Simulation summary

At the HSE06 level, Fe5O8(1 1 0) in C2/m, monoclinic (film thickness 4.8 Å) shows a magnetization M of 1.69 μ_B/atom.
At the r2SCAN level, Sr2PbO4-type GeMn2O4(0 1 0) (film thickness 9.3 Å) (remark: not the ground state) shows a magnetization M of 1.43 μ_B/atom.
According to PBEsol+U+SOC, AgGd2Zn in P4/mmm, tetragonal has a magnetization M of 3.71 μ_B/atom.
At the BEEF-vdW level, Fe2InTi in P4/mmm, tetragonal shows a magnetization M of 0.19 μ_B/atom.
According to HSE06, CrMoN2NbW in P4mm, tetragonal has a magnetization M of 0.31 μ_B/atom.
At the HSE03 level, ilmenite-type Cl3MnNa(10-11) (film thickness 10.8 Å) shows a magnetization M of 1.00 μ_B/atom.
According to LDA, Co3IrNi in R3m, rhombohedral has a magnetization M of 1.06 μ_B/atom.
According to PBEsol, Ca4FeO5(1 0 0) in I4/m, tetragonal (film thickness 3.7 Å) has a magnetization M of 0.40 μ_B/atom.
At the r2SCAN level, FeO6Ta2(0 1 0) in C2/m, monoclinic (film thickness 7.5 Å) shows a magnetization M of 0.44 μ_B/atom.
According to r2SCAN, the (11-20) surface of Co4NiCu in P3m1 (6.1 Å film) has a magnetization M of 1.38 μ_B/atom.
According to optPBE-vdW, Ni8Cu3 in C2/m has a magnetization M of 0.34 μ_B/atom.
According to PBEsol, CrInO2(11-20) in R-3m, rhombohedral (film thickness 6.0 Å) has a magnetization M of 0.66 μ_B/atom.
At the PBEsol level, Cu10MoV in C2/m, monoclinic shows a magnetization M of 0.14 μ_B/atom.
According to PBEsol, the (110) surface of Cs2MnCl6 in Fm-3m (14.3 Å film) has a magnetization M of 0.33 μ_B/atom.
According to SOGGA, Co5Ge4Pt3 in Pm, monoclinic has a magnetization M of 0.38 μ_B/atom.
According to HSE06, Co2Ni3Pt(0001) in R-3m, rhombohedral (film thickness 6.2 Å) (remark: doubtful: the cells may be in different spin or electronic states, so their differences needn't come from the stated change) has a magnetization M of 1.18 μ_B/atom.
According to PBEsol, AlRuTaV(1 1 0) in F-43m, cubic (film thickness 6.6 Å) has a magnetization M of 0.41 μ_B/atom.
At the r2SCAN level, Al4Fe5W(1 0 1) in P4/mmm, tetragonal (film thickness 5.6 Å) shows a magnetization M of 0.79 μ_B/atom.
According to r2SCAN, the (10-10) surface of UAu2 in P6/mmm (8.3 Å film) (remark: not the ground state) has a magnetization M of 1.21 μ_B/atom.
According to r2SCAN+rVV10, CoPdSi(1 0 0) in P4/nmm, tetragonal (film thickness 14.0 Å) has a magnetization M of 0.14 μ_B/atom.
According to r2SCAN, a (100) surface slab of Ga2Nb2Ti (thickness t ≈ 14 Å (ordered-cell indices), In substitution at the outermost Ga sites) has a magnetization M of 0.20 μ_B/atom.
At the PBEsol level, CoNi3Pt2(0 1 0) in Cm, monoclinic (film thickness 6.6 Å) shows a magnetization M of 0.82 μ_B/atom.
According to r2SCAN+SOC, Mn2Rh3Si in Cmmm, orthorhombic has a magnetization M of 1.54 μ_B/atom.
According to PBEsol, the (100) surface of MnPd8 in I4/mmm (8.2 Å film) has a magnetization M of 0.63 μ_B/atom.
According to GAM, Fe4Ir3 in I4/mmm, tetragonal has a magnetization M of 1.93 μ_B/atom.
At the PBEsol level, AlMnRuTi(1 1 0) in F-43m, cubic (film thickness 8.4 Å) shows a magnetization M of 0.57 μ_B/atom.
At the HISS level, GeIrMnTi(1 1 0) in F-43m, cubic (film thickness 8.4 Å) shows a magnetization M of 0.50 μ_B/atom.
At the HSE06 level, the (10-10) surface of TiCu2 in P63/mmc (4.2 Å film) shows a magnetization M of 0.43 μ_B/atom.
At the HSE06 level, a (100) film of RuRh8 (about 8 Å thick ({110} on the underlying cubic axes), with Ni for the outermost Rh) shows a magnetization M of 0.72 μ_B/atom.
At the PBEsol level, CoFe5Mn2(11-20) in R3m, rhombohedral (film thickness 3.6 Å) (remark: doubtful) shows a magnetization M of 1.89 μ_B/atom.
At the r2SCAN+D3(BJ) level, a two-dimensional crystal of Hf4S8Se2V in Cm, monoclinic (number of layers: 1) shows a magnetization M of 0.07 μ_B/atom.
According to r2SCAN+SOC, double perovskite Ba2DyO6Sb has a magnetization M of 0.50 μ_B/atom.